Calculated properties

r²SCAN gives LiIrS2 [R-3m] (remark: doubtful: two programs disagree under PBEsol) a lowest zone-center optical phonon frequency (negative if imaginary) of 85.56 cm⁻¹. r²SCAN predicts that zinc-blende germanium carbide has a V/N of 11.9 A^3/atom. optPBE-vdW predicts that manganese disilicide (MnSi2) [P6_422] has a lowest zone-center optical phonon frequency (negative if imaginary) of 115.7 cm⁻¹. PET-OMAD-S (machine-learned potential) predicts that ordered Si0.125Ge0.875 [P-4m2] has a lowest zone-center optical phonon frequency (negative if imaginary) of 67.65 cm⁻¹. MACE-MPA-0+D3(BJ) (machine-learned potential) predicts that CsRbGeBr4 [I4mm] (+2% biaxial strain parallel to (110)) has a V/N of 39.1 A^3/atom. PBEsol+D3(BJ) gives Li2CdSnS4 [I-42m] a formation energy of -1.05 eV atom⁻¹. MACE-MPA-0 (machine-learned potential) gives Ti6Ge2Si [P-62m] a formation energy of -0.67 eV atom⁻¹. LDA gives 2H-zinc monoselenide (uniaxial [1-100] strain of +1%) a calculated band-gap energy of 1.05 eV. Experimentally, unstrained ZnSe (wurtzite, P63mc) has a band gap of 2.8 eV (300 K, direct). PBEsol predicts that Ca2MgNBi [P4/mmm] has a formation energy of -0.94 eV atom⁻¹. PBEsol gives Hf2AuC [R3m] a V/N of 16.0 A^3/atom. HSE06+D3(BJ) predicts that WReS3Te [P3m1] (under +1.12% shear between [0001] and [1-100]) has an electronic density of states near the Fermi level (within about 0.2 eV) of 0.280 states/eV per atom, an E_strain of 0.179 meV/atom and a shearing stress of 0.281 GPa. r²SCAN predicts that BaLaCuS2Se [Cmcm] has an electron effective mass of 0.71 mₑ.